Relaxed structures from a DFT study of an adlayer of atomic Si on Ir(100)

They can include metastable forms and reference structures, such as a clean host or a free molecule. Learned potentials proposed many of the starting structures, and made any amorphous part.

A slab (Ir80Si22), relaxed in rev-vdW-DF2 with the first 48 atoms held:
102
Lattice="10.9144 0 0 0 10.9144 0 0 0 25" pbc="T T F"
Ir 0 0 6
Ir 2.729 0 6
Ir 5.457 0 6
Ir 8.186 0 6
Ir 0 2.729 6
Ir 2.729 2.729 6
Ir 5.457 2.729 6
Ir 8.186 2.729 6
Ir 0 5.457 6
Ir 2.729 5.457 6
Ir 5.457 5.457 6
Ir 8.186 5.457 6
Ir 0 8.186 6
Ir 2.729 8.186 6
Ir 5.457 8.186 6
Ir 8.186 8.186 6
Ir 1.364 1.364 7.929
Ir 4.093 1.364 7.929
Ir 6.822 1.364 7.929
Ir 9.55 1.364 7.929
Ir 1.364 4.093 7.929
Ir 4.093 4.093 7.929
Ir 6.822 4.093 7.929
Ir 9.55 4.093 7.929
Ir 1.364 6.822 7.929
Ir 4.093 6.822 7.929
Ir 6.822 6.822 7.929
Ir 9.55 6.822 7.929
Ir 1.364 9.55 7.929
Ir 4.093 9.55 7.929
Ir 6.822 9.55 7.929
Ir 9.55 9.55 7.929
Ir 0 0 9.859
Ir 2.729 0 9.859
Ir 5.457 0 9.859
Ir 8.186 0 9.859
Ir 0 2.729 9.859
Ir 2.729 2.729 9.859
Ir 5.457 2.729 9.859
Ir 8.186 2.729 9.859
Ir 0 5.457 9.859
Ir 2.729 5.457 9.859
Ir 5.457 5.457 9.859
Ir 8.186 5.457 9.859
Ir 0 8.186 9.859
Ir 2.729 8.186 9.859
Ir 5.457 8.186 9.859
Ir 8.186 8.186 9.859
Ir 9.569 1.365 11.741
Ir 9.571 6.818 11.739
Ir 9.553 9.55 11.745
Ir 1.353 1.375 11.762
Ir 4.126 1.361 11.784
Ir 6.802 1.354 11.81
Ir 1.355 4.096 11.757
Ir 4.114 4.094 11.789
Ir 6.795 4.091 11.799
Ir 9.561 4.092 11.775
Ir 1.355 6.816 11.761
Ir 4.128 6.824 11.787
Ir 6.797 6.824 11.813
Ir 6.787 9.549 11.819
Ir 1.351 9.554 11.76
Ir 4.12 9.551 11.773
Ir 2.743 0.002 13.697
Ir 8.233 0.009 13.656
Ir 2.717 2.731 13.746
Ir 8.197 2.691 13.671
Ir 2.722 5.473 13.723
Ir 8.194 5.485 13.657
Ir 2.735 8.197 13.706
Ir 8.229 8.17 13.652
Ir 10.884 8.197 13.694
Ir 10.891 10.913 13.706
Ir 10.874 2.719 13.845
Ir 5.481 2.736 13.919
Ir 10.863 5.479 13.875
Ir 5.485 5.488 14.119
Ir 5.507 8.191 14.083
Ir 5.517 0.042 14.171
Si 7.131 4.076 15.24
Si 1.175 9.551 15.245
Si 1.252 1.299 15.257
Si 1.333 4.103 15.263
Si 1.249 6.902 15.254
Si 7.201 9.545 15.284
Si 3.937 9.562 15.329
Si 3.944 1.386 15.367
Si 3.955 4.081 15.379
Si 3.939 6.849 15.375
Si 7.972 1.173 15.711
Si 7.837 6.95 15.664
Si 9.557 2.896 15.824
Si 9.532 5.328 15.85
Si 5.807 2.692 16.628
Si 5.926 5.552 16.738
Si 6.033 0.221 16.806
Si 5.938 8.104 16.752
Si 2.491 1.319 17.305
Si 2.498 4.124 17.35
Si 2.485 6.882 17.299
Si 2.505 9.556 17.252
